DFT results

AlIn<sub>2</sub>Ga<sub>3</sub>Sb<sub>6</sub> (P31m)
functional: GGA-PBEsol
alloy formation enthalpy from the P3m1 parent compounds InGaSb<sub>2</sub> and AlGaSb<sub>2</sub>: -2.718 meV per atom